Simulation summary

In2GaAlAs4 (space group R3m), neutral point defect Al_{As} (next to 1 Ga and 3 In), 32 atoms per supercell, pure elements as reference
functional: DFT-PBEsol
formation enthalpy: 2.0 eV

In2GaAlSb4 (space group R3m), neutral Ga vacancy, 32-atom cell, from the pure elements
functional: PET-MAD-S 1.6 (machine-learned potential)
formation enthalpy: 2.4 eV